DFT results

formula; theory; remark; decimal logarithm of the hole number density per cubic centimetre; decimal logarithm of the compensation charge density in cm⁻³; thermodynamic supersaturation [eV]
4H-SiC crystal grown in hydrogen (10^−1 bar, 1950 °C, anion share 1) with Al incorporated at 10^17.5 cm⁻³; VASP (PBEsol); hydrogen from H2 or its compound with the anion, whichever gives it the lower chemical potential; 17.09; 14.11; -1.80